Computed values

Al₃Rh₂CoZr₂Hf [Amm2, #38] | r2SCAN meta-GGA | Co-site μ_spin magnitude (incl. SOC) 0.59 μ_B
FrCeS2 [R-3m] | r2SCAN+rVV10 | minimum cerium–sulfur bond distance d_min 2.88 Å | minimum francium–sulfur bond distance d_min 3.58 Å